Simulation summary

orthorhombic LiSi2N3 (Cmc2_1, no. 36), gap: G0W0 / G0W0@r²SCAN / calculated lowest direct QP bandgap (G0W0, before subtracting the exciton binding energy): 7.90 eV